DFT results

At the DFT-LDA level, rhombohedral GeSiN₂ [R3m, No. 160] (-1% biaxial strain in the (0001) plane) shows a cell volume per atom of 12.7 A^3/atom.
According to rev-vdW-DF2, monoclinic TiSnP₂I₂ [Pm, No. 6] has a N(E) within ~0.2 eV of EF of 0.419 states/eV per atom.